Calculated properties

| Formula | Space group | Case | Method | Remark | Result |
|---|---|---|---|---|---|
| Bi2CaO6 | P-31m | Y_Ca, 1 in 6 | hybrid DFT (HSE06) | - | theoretical largest spacing between adjacent energy levels near the Fermi level 2.568 eV; theoretical E_LUMO − E_HOMO 0.000 eV |
| CuSbTe | Pnma | Mn_Cu, 1 in 8 | r²SCAN+rVV10 | doubtful: it includes the strain energy of another functional's geometry | ΔE_sub 0.03 eV |